Calculations on SnWV6 in Pm-3 with r2SCAN yield a volume per atom of 14.5 Å3/atom.
Calculations on Li2HgSe in Fm-3m with M06-SX yield a calculated E_g (direct) of 0.349 eV.